Computed values

Q: What does rSCAN give for PtSeTe in P3m1?
A: The density of states within about 0.4 eV of the Fermi level is 0.298 states/eV per atom.

Q: What does PBE give for the (11-20) surface of HfAuGa in P-6m2 (thickness t = 6.7 Å)?
A: The density of states within about 0.4 eV of the Fermi level is 0.773 states/eV per atom.

Q: What does PBEsol give for a neutral Sr interstitial in SrPd2Ge2 in I4/mmm (25-atom cell)?
A: The density of states within about 0.4 eV of the Fermi level is 0.417 states/eV per atom.

Task: estimate the WC result for A15 triniobium aluminide in Pm-3n.
Answer: density of states within about 0.4 eV of the Fermi level 1.313 states/eV per atom

Q: What does r2SCAN+rVV10 give for Pb2Pd3As in R-3m?
A: The density of states within about 0.4 eV of the Fermi level is 0.339 states/eV per atom.

Q: What does vdW-DF2 give for a neutral S monovacancy (VS) in Cd2SSe in R-3m (periodic cell with 28 atoms)?
A: The density of states within about 0.4 eV of the Fermi level is 0.119 states/eV per atom.

Task: estimate the PBEsol result for a Hf-for-Zr substitution (HfZr) in ZrReSi in P31m (1 in every 9 substituted).
Answer: density of states within about 0.4 eV of the Fermi level 0.266 states/eV per atom

Task: estimate the PBEsol result for VFePd3Ni3 in P-4m2.
Answer: density of states within about 0.4 eV of the Fermi level 0.993 states/eV per atom, spin polarisation near the Fermi level -14.83 % and largest spin moment on one atom 3.075 μB

Q: What does r2SCAN+D3(BJ)-ATM give for a Ga-for-Si substitution (GaSi) (site 3 of 5) in SnSi5C4Ge2 in P3m1 (Ga doping level: 5%)?
A: The density of states within about 0.4 eV of the Fermi level is 0.088 states/eV per atom.

Q: What does r2SCAN+rVV10 give for a S-for-Se substitution (SSe) in Zr2As3Se in P4mm (1 in every 4 substituted)?
A: The density of states within about 0.4 eV of the Fermi level is 0.209 states/eV per atom.

Q: What does LDA give for a Nb-for-Zr substitution (NbZr) in HfZrN in Pmn21 (1 in every 8 substituted)?
A: The density of states within about 0.4 eV of the Fermi level is 0.474 states/eV per atom.

Q: What does r2SCAN+D3(BJ)-ATM+SOC give for TiP-type HfP in P63/mmc?
A: The density of states within about 0.4 eV of the Fermi level is 0.266 states/eV per atom.

Q: What does LDA give for Bi substituting for Se (site 1 of 2) in Pt2SSe2Te in Pm (12.5% Bi)?
A: The density of states within about 0.4 eV of the Fermi level is 0.285 states/eV per atom.

Task: estimate the r²SCAN result for a neutral Si monovacancy (VSi) (site 4 of 5) in Si5C2Ge3 in Cm (periodic cell with 30 atoms) (remark: doubtful: a label or description may not fit the structure that was computed).
Answer: density of states within about 0.4 eV of the Fermi level 0.158 states/eV per atom

Task: estimate the r²SCAN result for Mo3VS8 in P-6m2.
Answer: density of states within about 0.4 eV of the Fermi level 0.086 states/eV per atom, spin polarisation near the Fermi level -33.64 % and largest spin moment on one atom 0.972 μB

Task: estimate the r²SCAN result for a P-for-As substitution (PAs) in skutterudite LaOs4As12 (1 in every 24 substituted).
Answer: density of states within about 0.4 eV of the Fermi level 0.292 states/eV per atom

Q: What does revTPSS give for WMoO4 in Cmmm?
A: The density of states within about 0.4 eV of the Fermi level is 0.320 states/eV per atom.

Task: estimate the PBE result for a neutral Sb-on-As antisite (site 5 of 7) in SbAs7 in Pm (64-atom cell) (remark: doubtful).
Answer: density of states within about 0.4 eV of the Fermi level 0.142 states/eV per atom

Task: estimate the r²SCAN result for Si8GeC7 in Pm.
Answer: density of states within about 0.4 eV of the Fermi level 0.096 states/eV per atom

Q: What does LDA give for Si3CGe2 in P3m1?
A: The density of states within about 0.4 eV of the Fermi level is 0.140 states/eV per atom.

Task: estimate the r2SCAN+rVV10 result for a neutral B monovacancy (VB) in AlB2-type magnesium diboride in P6/mmm (periodic cell with 24 atoms).
Answer: density of states within about 0.4 eV of the Fermi level 0.182 states/eV per atom

Q: What does PBEsol give for MnCoP in P-62m (remark: doubtful: the average over energy may be far from the value at the Fermi level itself, and can even change the other way)?
A: The density of states within about 0.4 eV of the Fermi level is 0.691 states/eV per atom and the spin polarisation near the Fermi level is -24.50 %.

Task: estimate the PBEsol result for TaSiC2 in P3m1.
Answer: density of states within about 0.4 eV of the Fermi level 0.288 states/eV per atom

Q: What does PBE give for a P-for-N substitution (PN) (site 2 of 2) in δ-molybdenum mononitride in P63mc (1 in every 16 substituted)?
A: The density of states within about 0.4 eV of the Fermi level is 0.439 states/eV per atom.